{"compound": "near-interface O vacancy with 2 N substituted for 2 O beside it, for amorphous HfO2 on amorphous In2O3", "system": "1.3 Å from interface 1 on the amorphous In2O3 side", "method": "HISS", "remark": "one site in one model; a metastable level in HSE06; the glass itself may hold the carrier; a nearby site is lower; a lower state of another sort isn't counted; the same calculation in HSE06 missed its lab check", "ε(+4/+3) − E_VBM, a-In2O3 [eV]": 2.35}